crystal	symmetry	method	result
In3NpCl7	Cm, no. 8	r2SCAN+rVV10	net magnetization 0.3 Bohr magnetons per atom
Mg4Pt2AgAu	R-3m	DFT (r2SCAN)	occupation n_5d per Pt atom 9.5; DOS-weighted average of E − EF over occupied Pt 5d states -3.13 eV; occupation n_4d per Ag atom 9.9; DOS-weighted average of E − EF over occupied Ag 4d states -5.49 eV; occupation n_5d per Au atom 9.8; DOS-weighted average of E − EF over occupied Au 5d states -5.22 eV